{"formula": "MnRhTi2", "sg": "P4/mmm, no. 123", "xc": "DFT-r2SCAN", "resistivity at room temperature with current parallel to a [micro-ohm cm]": 10, "resistivity parallel to c at room temperature [micro-ohm cm]": 14}
{"formula": "orthorhombic FeMnP", "sg": "Pnma, no. 62", "xc": "DFT-PBEsol", "resistivity at room temperature with current parallel to a [micro-ohm cm]": 120, "ρ (I ∥ b) at room temperature [micro-ohm cm]": 92, "resistivity parallel to c at room temperature [micro-ohm cm]": 62}
{"formula": "Sr2Pd4Ga3Al", "sg": "P-4m2", "xc": "DFT-r2SCAN", "resistivity at room temperature with current parallel to a [micro-ohm cm]": 25, "resistivity parallel to c at room temperature [micro-ohm cm]": 47}
{"formula": "LaPdGa", "sg": "Pnma", "xc": "DFT-r2SCAN", "resistivity at room temperature with current parallel to a [micro-ohm cm]": 78, "ρ (I ∥ b) at room temperature [micro-ohm cm]": 68, "resistivity parallel to c at room temperature [micro-ohm cm]": 97}
{"formula": "NiScSi3", "sg": "Cmmm, no. 65", "xc": "DFT-r2SCAN", "resistivity at room temperature with current parallel to a [micro-ohm cm]": 16, "ρ (I ∥ b) at room temperature [micro-ohm cm]": 69, "resistivity parallel to c at room temperature [micro-ohm cm]": 20}
{"formula": "HfCuGe", "sg": "I4/mmm", "xc": "PBEsol+SOC", "resistivity at room temperature with current parallel to a [micro-ohm cm]": 12, "resistivity parallel to c at room temperature [micro-ohm cm]": 14}
{"formula": "CuAl", "sg": "Cmcm", "xc": "DFT-r2SCAN", "resistivity at room temperature with current parallel to a [micro-ohm cm]": 5.0, "ρ (I ∥ b) at room temperature [micro-ohm cm]": 6.7, "resistivity parallel to c at room temperature [micro-ohm cm]": 4.4, "measured": "CuAl (C2/m): resistivity 11.4 μΩ cm; CuAl (body-centered orthorhombic): resistivity 11.4 μΩ cm"}
{"formula": "AsHgPd5", "sg": "P4/mmm, no. 123", "xc": "DFT-r2SCAN", "resistivity at room temperature with current parallel to a [micro-ohm cm]": 9.1, "resistivity parallel to c at room temperature [micro-ohm cm]": 9.6}
{"formula": "BaPtSb", "sg": "P-6m2, no. 187", "xc": "PBEsol+SOC", "resistivity at room temperature with current parallel to a [micro-ohm cm]": 39, "resistivity parallel to c at room temperature [micro-ohm cm]": 410}
{"formula": "BMg2Pt5", "sg": "I4mm, no. 107", "xc": "PBEsol+SOC", "resistivity at room temperature with current parallel to a [micro-ohm cm]": 16, "resistivity parallel to c at room temperature [micro-ohm cm]": 20}
{"formula": "Fe3Ir4", "sg": "I4/mmm, no. 139", "xc": "DFT-PBEsol", "resistivity at room temperature with current parallel to a [micro-ohm cm]": 21, "resistivity parallel to c at room temperature [micro-ohm cm]": 46}
{"formula": "Ta2Te", "sg": "P4/nmm, no. 129", "xc": "DFT-r2SCAN", "resistivity at room temperature with current parallel to a [micro-ohm cm]": 170, "resistivity parallel to c at room temperature [micro-ohm cm]": 730}